Computed values

CsKMgSe2 [P-4m2] (at 1.5 GPa) was studied in DFT-LDA (remark: doubtful), where its directional harmonic mean hole mass ⟨1/m_h*⟩⁻¹ equals 1.171 m₀. A free-standing 2D crystal of HfSSe was studied in DFT-LDA, where its directional harmonic mean hole mass ⟨1/m_h*⟩⁻¹ equals 0.176 m₀. Ga4Se3S [Cm] was studied in r2SCAN+D3(BJ), where its directional harmonic mean hole mass ⟨1/m_h*⟩⁻¹ equals 0.361 m₀. Within SCAN, AlIn₂YO₆ [R3] is found to have a directional harmonic mean hole mass ⟨1/m_h*⟩⁻¹ of 2.019 m₀.